Calculated properties

orthorhombic PtBaS3 in Pnma, no. 62
functional: r2SCAN
heat of formation: -1.20 eV per atom

orthorhombic Tm7Te in Cmcm, no. 63
functional: r2SCAN
average volume per atom: 29.2 Å³ per atom

A15 CrNb3, double counting: fixed, bands: pbesol, kelvin: 600
functional: PBEsol+DMFT at 600 K with a fixed double counting, paramagnetic
Eg (DMFT, paramagnetic): 0.0 eV
DMFT mass renormalization: 2.07
DMFT electronic specific heat coefficient per formula unit: 32.0 mJ/(mol K²)
long-time local moment from DMFT: 1.56 μ_B
DMFT instantaneous local magnetic moment: 2.6 μ_B

orthorhombic SnZnNa2 in Cmcm, no. 63
functional: r2SCAN
rigidity modulus: 16 GPa
Young's modulus: 38 GPa